Relaxed structures from a DFT study of the reaction Al(CH3)2* → AlCH3* + CH3* (decomposition of an adsorbed fragment; the group's CH3 moves to a surface In atom that is bonded to its site, and its Al atom bonds to a surface As atom that is two bonds from its site) at two bonded surface atoms (In-CH3 and As-Al(CH3)2) on otherwise clean InAs(110)

They can include metastable forms and reference structures, such as a clean host or a free molecule. Learned potentials proposed many of the starting structures, and made any amorphous part.

A slab (AlAs30C3H21In30), relaxed in r2SCAN+rVV10 with the first 24 atoms held:
85
Lattice="12.9031 0 0 0 12.1652 0 0 0 27.5" pbc="T T F"
H 0 1.01 6
H 4.301 1.01 6
H 8.602 1.01 6
H 0 7.093 6
H 4.301 7.093 6
H 8.602 7.093 6
H 2.151 3.679 6.18
H 6.452 3.679 6.18
H 10.753 3.679 6.18
H 2.151 9.761 6.18
H 6.452 9.761 6.18
H 10.753 9.761 6.18
In 0 0 7.429
In 4.301 0 7.429
In 8.602 0 7.429
As 2.151 4.562 7.429
As 6.452 4.562 7.429
As 10.753 4.562 7.429
In 0 6.083 7.429
In 4.301 6.083 7.429
In 8.602 6.083 7.429
As 2.151 10.645 7.429
As 6.452 10.645 7.429
As 10.753 10.645 7.429
In 2.15 2.939 9.517
In 6.452 2.95 9.536
In 10.753 2.952 9.539
In 2.161 9.032 9.54
In 6.445 9.028 9.532
In 10.747 9.033 9.535
As 4.302 1.422 9.608
As 8.603 1.427 9.605
As 12.901 1.421 9.608
As 0 7.518 9.603
As 4.302 7.499 9.615
As 8.6 7.508 9.607
As 6.455 4.438 11.721
As 10.748 4.439 11.731
As 2.154 4.475 11.666
In 8.598 5.978 11.73
In 12.888 5.982 11.719
As 2.153 10.495 11.747
As 6.458 10.507 11.723
As 10.745 10.508 11.73
In 0 12.027 11.71
In 4.305 12.031 11.712
In 8.599 12.051 11.718
In 4.325 5.986 11.757
As -0.001 1.435 13.836
As 4.319 1.426 13.848
As 8.56 1.445 13.849
In 2.172 2.94 13.797
In 10.73 2.936 13.937
As 4.317 7.439 13.928
As 0.014 7.525 13.873
As 8.589 7.514 13.882
In 6.409 9.032 13.948
In 6.422 3.029 13.978
In 2.218 9.021 13.988
In 10.745 9.038 13.961
In 12.747 5.544 15.54
In 8.595 11.636 15.54
In 12.894 11.633 15.546
In 8.557 5.532 15.576
In 4.311 11.635 15.576
As 2.201 4.483 15.977
In 4.513 5.988 16.15
As 6.461 4.218 16.314
As 10.691 4.204 16.289
As 6.458 10.337 16.271
As 10.746 10.348 16.27
As 2.145 10.364 16.282
H 4.562 1.837 17.232
H 12.458 1.83 17.192
Al 2.059 2.502 17.351
H 3.22 7.712 17.84
C 0.351 1.759 17.939
C 4.175 7.194 17.925
C 3.761 1.772 17.976
H 4.973 7.931 18.023
H 0.45 0.722 18.276
H 3.672 0.742 18.334
H 12.881 2.329 18.799
H 4.123 2.368 18.824
H 4.167 6.549 18.804

A slab (AlAs30C3H21In30), relaxed in r2SCAN+rVV10 with the first 24 atoms held:
85
Lattice="12.9031 0 0 0 12.1652 0 0 0 27.5" pbc="T T F"
H 0 1.01 6
H 4.301 1.01 6
H 8.602 1.01 6
H 0 7.093 6
H 4.301 7.093 6
H 8.602 7.093 6
H 2.151 3.679 6.18
H 6.452 3.679 6.18
H 10.753 3.679 6.18
H 2.151 9.761 6.18
H 6.452 9.761 6.18
H 10.753 9.761 6.18
In 0 0 7.429
In 4.301 0 7.429
In 8.602 0 7.429
As 2.151 4.562 7.429
As 6.452 4.562 7.429
As 10.753 4.562 7.429
In 0 6.083 7.429
In 4.301 6.083 7.429
In 8.602 6.083 7.429
As 2.151 10.645 7.429
As 6.452 10.645 7.429
As 10.753 10.645 7.429
In 2.153 2.927 9.505
In 10.749 2.924 9.502
In 6.452 2.953 9.535
In 2.161 9.032 9.535
In 6.442 9.043 9.544
In 10.749 9.032 9.533
As -0.001 1.402 9.632
As 4.311 1.419 9.609
As 8.591 1.416 9.61
As 0.001 7.524 9.593
As 4.306 7.502 9.622
As 8.593 7.516 9.613
As 2.153 4.478 11.626
As 10.755 4.478 11.624
As 6.448 4.443 11.72
In 0.004 5.997 11.714
In 8.587 5.98 11.738
As 2.182 10.504 11.739
As 10.718 10.502 11.737
In 0 11.988 11.737
In 4.317 12.054 11.731
In 8.58 12.051 11.734
In 4.314 5.989 11.771
As 6.448 10.479 11.772
As 8.595 1.488 13.846
In 2.128 3.029 13.807
In 10.777 2.977 13.774
As 0.021 7.535 13.819
As 0.011 1.424 13.902
As 4.272 1.479 13.855
In 2.209 9 13.949
In 10.755 9.006 13.949
In 6.418 3.012 13.956
As 4.283 7.36 13.999
As 8.602 7.439 13.952
In 6.397 8.954 13.992
In 0 11.532 15.547
In 8.593 11.648 15.499
In 4.305 11.652 15.526
In 8.493 5.463 15.692
Al 0.013 6.162 15.827
As 1.921 4.544 15.936
As 10.997 4.552 15.896
In 4.408 5.868 16.246
As 2.186 10.334 16.261
As 10.711 10.333 16.254
As 6.452 10.367 16.25
As 6.408 4.107 16.356
In 0.036 2.961 16.86
C 12.856 7.172 17.507
H 11.913 7.717 17.605
H 0.76 7.91 17.561
H 3.167 7.609 17.948
C 4.141 7.122 17.995
H 4.924 7.881 18.006
H 11.851 0.773 18.116
H 0.733 0.687 18.25
C 12.765 1.341 18.286
H 0.05 6.516 18.377
H 4.206 6.512 18.895
H 12.714 1.806 19.272

A slab (AlAs30C3H21In30), relaxed in r2SCAN+rVV10 with the first 24 atoms held:
85
Lattice="12.9031 0 0 0 12.1652 0 0 0 27.5" pbc="T T F"
H 0 1.01 6
H 4.301 1.01 6
H 8.602 1.01 6
H 0 7.093 6
H 4.301 7.093 6
H 8.602 7.093 6
H 2.151 3.679 6.18
H 6.452 3.679 6.18
H 10.753 3.679 6.18
H 2.151 9.761 6.18
H 6.452 9.761 6.18
H 10.753 9.761 6.18
In 0 0 7.429
In 4.301 0 7.429
In 8.602 0 7.429
As 2.151 4.562 7.429
As 6.452 4.562 7.429
As 10.753 4.562 7.429
In 0 6.083 7.429
In 4.301 6.083 7.429
In 8.602 6.083 7.429
As 2.151 10.645 7.429
As 6.452 10.645 7.429
As 10.753 10.645 7.429
In 2.153 2.925 9.504
In 10.748 2.926 9.504
In 6.452 2.953 9.535
In 2.161 9.031 9.535
In 6.443 9.042 9.543
In 10.75 9.031 9.532
As -0.001 1.402 9.632
As 4.312 1.418 9.609
As 8.592 1.415 9.61
As 0.002 7.523 9.594
As 4.306 7.502 9.622
As 8.594 7.514 9.614
As 2.153 4.478 11.625
As 10.754 4.477 11.627
As 6.448 4.441 11.72
In 0.004 5.996 11.717
In 8.586 5.979 11.739
As 2.184 10.502 11.74
As 10.72 10.499 11.736
In 0.001 11.986 11.734
In 4.319 12.053 11.733
In 8.583 12.05 11.735
In 4.314 5.988 11.771
As 6.45 10.479 11.771
As 8.597 1.485 13.848
In 2.134 3.029 13.806
In 10.779 2.98 13.78
As 0.022 7.532 13.826
As 0.012 1.426 13.9
As 4.273 1.476 13.858
In 10.754 9.001 13.949
In 6.421 3.007 13.954
As 4.284 7.36 14
As 8.601 7.436 13.952
In 2.207 8.999 13.952
In 6.398 8.953 13.99
In 12.895 11.534 15.539
In 4.3 11.648 15.53
In 8.584 11.644 15.5
In 8.499 5.459 15.694
Al 0.019 6.158 15.835
As 1.934 4.547 15.932
As 11.004 4.546 15.906
In 4.424 5.868 16.247
As 2.176 10.337 16.261
As 10.705 10.332 16.25
As 6.446 10.36 16.253
As 6.415 4.1 16.356
In 0.061 2.952 16.852
C 12.892 7.156 17.521
H 0.889 7.768 17.634
H 12.03 7.83 17.577
H 3.417 7.873 17.814
C 4.181 7.119 18.003
H 11.832 0.781 18.096
H 5.132 7.612 18.211
H 0.711 0.666 18.251
C 12.753 1.334 18.276
H 12.841 6.482 18.383
H 3.891 6.504 18.855
H 12.697 1.801 19.261
